DFT results

- adsorbate-free Mo (110) facet, Al atom (in C4H10AlO; bonded to O and C, and to 2 Mo of the surface) of reacted AlMe2(OiPr) (split into C4H10AlO (on Mo) and CH3 (on Mo)), coverage 0.89 per nm²: r2SCAN ΔSCF on r2SCAN+rVV10 geometries (remark: not checked against measurements; other products may be lower) core-level Al 2p3/2 binding-energy shift (relative to Al bonded to O and 2 C in gaseous AlMe2(OiPr), after adding the adsorbate-free surface's work function) -2.27 eV, initial-state part of the Al 2p3/2 shift (relative to Al bonded to O and 2 C in gaseous AlMe2(OiPr), after adding the adsorbate-free surface's work function) 1.08 eV, final-state (screening) part of the Al 2p3/2 shift (relative to Al bonded to O and 2 C in gaseous AlMe2(OiPr), after adding the adsorbate-free surface's work function) -3.35 eV
- reaction H2O* + O* → 2 OH* on Ni/Si-terminated NiSi(010) (axes b < a < c): r2SCAN+rVV10//rev-vdW-DF2 (remark: the same calculation in rev-vdW-DF2 missed its lab check) barrier height from the separately adsorbed reactants 0.21 eV
- orthorhombic Rh₂Si [Pnma]: r2SCAN (remark: not checked against measurements) Si s contribution to the projected density of states at the Fermi level 1 %, percentage Si p character of the projected density of states at the Fermi level 6 %, Rh s contribution to the projected density of states at the Fermi level 2 %, percentage Rh p character of the projected density of states at the Fermi level 1 %, PDOS_Rh-d(E_F)/ΣPDOS(E_F) 89 %
- H₃O⁺-assisted Si–N bond scission by HF in water at a corner Si(OH)-NH unit of the silicon nitride cage cluster Si₄(NH)₆ with its remaining corners capped by H, 3 further explicit waters, etchant at 1 mol/L, its parts already together, an alternative to the lowest path found, associative path: LC-ωPBE-D3(BJ)/SMD//B3LYP-D4 (remark: this method missed its lab check; ωB97M-V's Si-N barriers are far below those from measured etch rates) free energy of activation ΔG_act (25 °C, max. rise from reactants or any prior minimum) 17.0 kJ mol⁻¹
- dried amorphous SiO2, with strained, exposed Si and 1.4 free OH per nm², Mo atom (in Cl4MoO; bonded to O and 4 Cl, and to O of the surface) of reacted MoOCl4 (inserted into a surface Si-O bond), coverage 0.69 per nm²: r2SCAN on r2SCAN+rVV10 geometries (remark: one small patch, and a learned potential made the glass; the surface is metastable, as it has a lower form; other products may be lower; less sure, as electrons probably drifted into a level that the hole pulls down) final-state Bader charge of Mo, including the core-hole charge 2.12 e, extra electrons in the adsorbate's Bader volumes with the core hole relative to the ground state (overestimate of charge transfer) 0.46
- alpha-aluminum oxide, defect pair of C incorporated on the Al sublattice and C incorporated on the Al sublattice (CAl–CAl), in its lowest form at each charge: HSE06 (remark: the supercell may bias an open shell's anisotropy; a charge isn't stable at this strain; not checked against measurements) formation enthalpy change of the defect in charge state +4 with -2% equibiaxial strain in the (001) plane, Fermi energy at the valence-band edge 121 meV
- free pair of neutral copper and arsenic atoms, lowest electronic state found, relative to the separate atoms: scalar-relativistic CCSD(T) (remark: not checked against measurements) interaction potential at an internuclear distance of 0.25 Å 9802.6 eV, interaction potential at an internuclear distance of 0.7 Å 482.1 eV, interaction potential at an internuclear distance of 0.8 Å 286.6 eV, interaction potential at an internuclear distance of 0.9 Å 166.8 eV, interaction potential at an internuclear distance of 1 Å 98.15 eV, interaction potential at an internuclear distance of 1.1 Å 59.24 eV
- GaP(110) clean surface, reaction Mg (adatom) + Ga (top layer) → Mg (top layer) + Ga (adatom) (an adatom's exchange into the top layer), 1.25 nm² cell: transition-state theory on r2SCAN+rVV10 (remark: not checked against measurements) log10[k(400 °C)/s⁻¹] 4.0, log10[k(550 °C)/s⁻¹] 5.7, log10[k(700 °C)/s⁻¹] 6.9
- gas-phase dissociation iPr-amd → CH3CNCH(CH3)2 + NiPr, parent molecule: the neutral radical of the N,N'-diisopropylacetamidinato ligand: ωB97M-V//ωB97X-D3(BJ) (remark: not checked against measurements) 0 K bond dissociation energy 3.50 eV
- the reaction CH* + O* → OH* + C* on Ru(10-15): rev-vdW-DF2 (remark: this method missed its lab check) barrier height from the separately adsorbed reactants 1.18 eV
- TiO₂:Sb,N (rutile, 1 Sb_Ti + 1 N_O in 8 f.u.), lowest arrangement found, stress-free, space group Imm2, the ideal rutile cell's axes a ≤ b: PBEsol on r2SCAN+rVV10 geometries (remark: this method missed its lab check) high-frequency dielectric constant along a 6.89, electronic dielectric constant ε_∞ along b 6.89, c-axis electronic dielectric constant 8.51
- H₂O adsorbed on clean cubic TaN(100) (distorted), coverage 0.65 per nm², intact: r2SCAN+rVV10 (remark: the thin slab distorts; the surface is metastable, as it has a lower form; at best metastable, as a reacted form is lower in r2SCAN+rVV10) closest bonding distance of adsorbate O to surface Ta 2.26 Å, largest adsorption-induced change in O-H bond length 0.019 Å
- am-Ga₂O₃, O atom (neighbours Ga at 1.85 Å (which has 4 O), Ga at 1.97 Å (5 O), Ga at 2.13 Å (6 O)), defect-free, quenched sample 3, 1 eV broadening, energy scale calibrated to ZnO's measured peak: r2SCAN with a full core hole (remark: not checked against measurements; a learned potential made the glass) O K-edge XAS peak cross-section (1st of 2 peaks) 1.54 Mb, O K-edge XAS intensity at the top of peak 2 of 2 (as a cross section) 0.87 Mb
- the aqueous cleavage of the Si-Si bond of Si(OH)3-SiH3 (a cluster model of silicon) by water (helped by NH3), 3 further explicit waters, etchant at 1 mol/L, associative path: r2SCAN-D4/SMD//B3LYP-D4 (remark: this method missed its lab check) Gibbs free energy of association of the separated reactants into the reactant complex at 25 °C 1.7 kJ mol⁻¹, Gibbs free energy of the first transition state (Si-O bond formation) relative to the separated reactants at 25 °C 52.1 kJ mol⁻¹, Gibbs free energy of the first intermediate (adduct) relative to the separated reactants at 25 °C 37.7 kJ mol⁻¹, Gibbs free energy of TS2 (Si–Si bond cleavage) relative to the separated reactants at 25 °C 49.6 kJ mol⁻¹, ΔG of the second intermediate vs. separated reactants (bond broken, new group bound to the center, 25 °C) 12.4 kJ mol⁻¹, Gibbs free energy change at 25 °C from the isolated reactants to the third transition state (transfer of hydrogen) 9.3 kJ mol⁻¹
- RbAgF3 [I4/mcm], r2SCAN structure: HSE06 + Boltzmann transport with a constant relaxation time (remark: the same calculation in r2SCAN missed its lab check on Hall coefficients for a constant mean free path; the mean Hall coefficient's sign depends on the scattering that is assumed) normal Hall coefficient at 295 K (low field along a, negative for n-type conduction) -0.560 ×10⁻¹⁰ m³/C, ordinary Hall resistivity per unit field ρ_H/B at 295 K for weak B along c (negative for electron-like conduction) 12.8 ×10⁻¹⁰ m³/C, directionally averaged low-field Hall coefficient R_0 at T = 295 K 3.88 ×10⁻¹⁰ m³/C
- solid-phase Nb₄F₂₀, molecular crystal, space group C2/m, 1 formula unit per primitive cell: r2SCAN-D4//rev-vdW-DF2 (remark: the same calculation in rev-vdW-DF2 missed its lab check on differences between like compounds; melting and decomposition are ignored) decadic logarithm of the saturation pressure p_sat in Pa at -25 °C -4.6, decadic logarithm of the saturation pressure p_sat in Pa at 25 °C -0.8, decadic logarithm of the saturation pressure p_sat in Pa at 75 °C 2.1, temperature for a sublimation pressure of 1 Torr 349 K
- bilayer of PtSSe (S-Pt-Se from the bottom) on H-MoTe2 in AbA CbA stacking, sites lettered from the bottom, anions in capitals, strained to a common lattice: HSE06-D3(BJ) on r2SCAN+rVV10 geometries (remark: not checked against measurements) potential step (top vacuum minus bottom vacuum) 472.3 mV
- free pair of neutral palladium and rhenium atoms, lowest electronic state found, positive if the Re end is positive: scalar-relativistic r2SCAN electric dipole moment at an internuclear distance of 0.9 Å 1.75 D, electric dipole moment at an internuclear distance of 1 Å 1.73 D, electric dipole moment at an internuclear distance of 1.1 Å 1.02 D, electric dipole moment at an internuclear distance of 1.2 Å -0.24 D, electric dipole moment at an internuclear distance of 1.3 Å -0.32 D, electric dipole moment at an internuclear distance of 1.4 Å -0.36 D
- vacancy-compensated Ga-doped Pca2₁ Hf₀.₅Zr₀.₅O₂, Ga on 6.25% of cation sites and vacancies on 1.56% of O sites, (111) film at +1% biaxial strain, one quasi-random Hf15Zr15Ga2O63 cell, uniform polarization reversal with the polar and spacer layers swapping roles: r2SCAN+rVV10 average volume per cation in the transition-state structure 33.73 Å^3, computed E_gap (at the transition state) 4.18 eV
- the second transition state in the aqueous cleavage of the Si-O bond of Si(OH)3-OGa(OH)2(H2O) (a cluster model of a silicate of Ga) by water, 3 further explicit waters, in pure water, associative path; at this point: H transfer: B3LYP-D4/C-PCM Si–O_LG distance (LG: leaving group) 1.847 Å, imaginary frequency magnitude 328 cm⁻¹
- amorphous In-Ga-Zn-O (In:Ga:Zn = 10:1:1), In atom (neighbours O at 2.12, 2.13, 2.15, 2.19 and 2.37 Å; nearest metal In at 3.38 Å; 2.23 Å from the defect) at an O vacancy (charge +1; the missing O was bonded to 3 In; nearest metals In at 1.7 Å, In at 2.2 Å, In at 2.3 Å, In at 3.2 Å and In at 3.6 Å): r2SCAN (remark: not checked against measurements; a learned potential made the glass; this method's Ga and In couplings were 30 to 70% too small in two measured radicals; the isotropic part lacks core polarization; this form is never the stable one in HSE06) isotropic hyperfine interaction with the indium-115 nucleus 212 MHz, ¹¹⁵In HFCC (smallest-magnitude principal component) 194 MHz, intermediate-magnitude principal value of the ¹¹⁵In hyperfine tensor 196 MHz, A_max(¹¹⁵In) (hyperfine principal value of largest magnitude) 245 MHz
- Ge (Fd-3m) with P on 0.781% of the Ge sites (3.4×10²⁰ cm⁻³), periodic array of neutral dopants, at the undoped r2SCAN lattice, no spin-orbit coupling, conduction band edge taken at L: HSE06 on r2SCAN geometries (remark: not checked against measurements) Γ-valley offset from the conduction band edge in the undoped material -0.041 eV, change in Γ-valley energy upon doping, measured from the conduction band edge -0.021 eV, height of the valley at 0.81 of the Γ-to-X distance above the bottom of the conduction band in the pure host 0.322 eV, change from undoped to doped in the band-edge-referenced energy of the conduction valley 0.81 of the way from the zone centre to X 0.015 eV
- water attack on cluster-modeled SiGe (SiH₂(GeH₃)-GeH₃) with Si-Ge bond rupture in aqueous solution, 3 further explicit waters, in pure water, associative path: r2SCAN-D4/SMD//B3LYP-D4 (remark: this method missed its lab check) Gibbs free energy of association of the separated reactants into the reactant complex at 25 °C 19.1 kJ mol⁻¹, Gibbs free energy of the first intermediate (adduct) relative to the separated reactants at 25 °C 99.5 kJ mol⁻¹, Gibbs free energy change ΔG on going from the separated reactants to the second TS (Si–Ge scission) at 25 °C 108.4 kJ mol⁻¹, ΔG of the second intermediate vs. separated reactants (bond broken, new group bound to the center, 25 °C) 91.2 kJ mol⁻¹, G(TS3, 2 H transfers) − ΣG(isolated reactants) at 25 °C 81.4 kJ mol⁻¹, ΔG(separated reactants → product complex) at 25 °C -31.0 kJ mol⁻¹
- a single Cu adatom on bare tetragonal W2N(001), of the β-Mo2N type, unreacted with the surface: r2SCAN+rVV10 (remark: this method missed its lab check; the program warned about an electronic state; the slab's magnetism may be an artefact; the surface is metastable, as it has a lower form) E_b = E_slab + E_atom − E_slab+atom 3.90 eV
- monoclinic molybdenum tetraphosphide [C2/c]: r2SCAN+rVV10//rev-vdW-DF2 (remark: not checked against measurements) ΔG_f(200 °C) in the harmonic approximation, relative to solid Mo and black P -0.380 eV per atom, ΔG_f(300 °C) in the harmonic approximation, relative to solid Mo and black P -0.374 eV per atom, ΔG_f(400 °C) in the harmonic approximation, relative to solid Mo and black P -0.368 eV per atom
- gaseous i-C3F7OCH3, name: heptafluoroisopropyl methyl ether: PBE0-D3(BJ)//ωB97X-D3(BJ) (remark: not checked against measurements) EA_ad (anion is a loosely bound fragment complex) 0.69 eV, VDE of the anionic complex of weakly interacting fragments 4.71 eV
- the aqueous oxidation of the Si-Si bond of SiH2(OH)-Si(GeH3)3 (a cluster model of SiGe) by HO2⁻, 3 further explicit waters, etchant at 1 mol/L, multistep oxidation: r2SCAN-D4/SMD//B3LYP-D4 (remark: this method missed its lab check) Gibbs free energy of association of the separated reactants into the reactant complex at 25 °C -15.3 kJ mol⁻¹, Gibbs free energy of the first transition state (Si-O bond formation) relative to the separated reactants at 25 °C 17.9 kJ mol⁻¹, Gibbs free energy of the intermediate (adduct) relative to the separated reactants at 25 °C -3.5 kJ mol⁻¹, Gibbs energy at 25 °C of the second activated complex (formation of Si–O, scission of Si–Si and O–O, transfer of hydrogen) taking the separated reactants as zero -18.8 kJ mol⁻¹, ΔG(separated reactants → product complex) at 25 °C -506.2 kJ mol⁻¹
- gas-phase reaction Si(CH3)3(OCH3) + B(OH)(OSiH3)2 → Si(CH3)3(OB(OSiH3)2) + CH3OH, second reactant: a molecular model of boron's hydroxyl; surface modeled: silica: r2SCAN-D4//ωB97X-D3(BJ) (remark: not checked against measurements) Δ‡H at 298 K (singlet PES, referenced to separated reactants) 101.2 kJ mol⁻¹
- bare W(110), surface W atom (bonded to 10 W, and to Hf of the adsorbate; 0.1 Å below the adsorbate-free surface's top heavy atom) beside intact adsorbed Hf(OMe)4, coverage 0.88 per nm²: r2SCAN on r2SCAN+rVV10 geometries ground-state partial charge on W from Bader analysis -0.34 e, final-state Bader charge of W, including the core-hole charge -0.95 e
- a single Cu adatom on bare NiAl(110), unreacted with the surface: RPBE (remark: the same calculation in r2SCAN+rVV10 missed its lab check) E_b = E_slab + E_atom − E_slab+atom 2.59 eV
- amorphous In-Ga-Zn-O (In:Ga:Zn = 2:1:1), Ga atom (bonded to 5 O; 2.33 Å from the defect) at an O vacancy (charge +2; the missing O was bonded to 2 Ga and 1 Zn; nearest metals Zn at 2.0 Å, Ga at 2.2 Å, Ga at 2.3 Å, Ga at 2.5 Å and Ga at 3.3 Å): LAK on r2SCAN geometries (remark: such values missed their lab check; a learned potential made the glass) ⁷¹Ga quadrupolar coupling constant C_Q -15.5 MHz
- bare amorphous InGaZnO4, Cl atom (bonded to Cl, and to O of the surface) of intact adsorbed Cl2, coverage 0.86 per nm²: r2SCAN ΔSCF on r2SCAN+rVV10 geometries (remark: its lab check passed, but had no case like this; one small patch, and a learned potential made the glass; partly dissociated, with a bond stretched by over 18%; at best metastable, as a reacted form is lower; less sure, as electrons probably drifted into a level that the hole pulls down) Cl 2p3/2 binding energy (referenced to the vacuum level of the adsorbate-free surface, calibrated to one measured line) 206.26 eV